DFT results

We ran r2SCAN meta-GGA on MgSc2GeN4 in I-42m and found that its wavenumber of the lowest-lying optical phonon at the Brillouin zone centre (negative if imaginary) is 236.1 cm^-1, its mean high-frequency relative permittivity is 5.507, its zero-frequency electronic refractive index (directional average) is 2.347 and its birefringence (ne − no) is 0.029.
When Sc4Se3O4 in Amm2 is calculated with DFT (PBEsol), the wavenumber of the lowest-lying optical phonon at the Brillouin zone centre (negative if imaginary) is 30.70 cm^-1.
We ran DFT (PBEsol) on CsZn2BO3Cl2 in R32 (-1% biaxial strain in the (0001) plane) and found that its wavenumber of the lowest-lying optical phonon at the Brillouin zone centre (negative if imaginary) is 34.27 cm^-1.
When Sn2AlMgBa in I-4m2 (under +0.75% shear between [001] and [100]) is calculated with r2SCAN meta-GGA, the wavenumber of the lowest-lying optical phonon at the Brillouin zone centre (negative if imaginary) is 45.28 cm^-1.